crystal, space group, system, theory, calculated band gap [eV]
Co2ZnSi, -, "(110) film, about 11 Å thick (on the ordered crystal's own axes)", r²SCAN, 0.00
Hf3 Se10 Ti2, #12, "sheet, 1 monolayer", HSE06+D3, 0.73
In3 La3 Rh2, #189, "(10-10) surface, film thickness 6.6 Å", GGA-PBEsol, 0.00
Ca2 Ga2 La1 Zn2, #166, -, SG4, 0.00
BiF3, Pnma, "(100) surface, 9.8 Å film", vdW-DF3-opt1, 4.56
Au2 Ga2 Mg1 Sr1, #164, "(10-10) surface, film thickness 11.6 Å", r²SCAN, 0.00
UBN, Cmcm, "(100) surface, 3.5 Å film", HSE, 0.00
Al4 Co1 Pt2, #166, "(0001) surface, film thickness 20.3 Å", GGA-PBEsol, 0.00